Simulation summary

- Pd6AgAlGa in Fmm2: optB88-vdW (remark: doubtful: it includes the strain energy of another functional's geometry) E_mix (ref. Pd6AgAl2 and Pd6AgGa2, both Fmmm) 0.556 meV per atom